Calculated properties

[r2SCAN+rVV10] Ge(100)-(2×1):Cl with Cl–Ge–Ge–Cl dimers, O atom (in O4Ru; bonded to Ru, and to 2 Ge of the surface) of reacted RuO4 (inserted into a surface bond), adsorbate coverage of 0.78 per nm² (remark: other products may be lower): bond length O-Ru = 2.10 Å, shortest bond length O-Ge (to the surface) = 1.84 Å, longest bond length O-Ge (to the surface) = 1.86 Å, height above the adsorbate-free surface's top heavy atom = -2.0 Å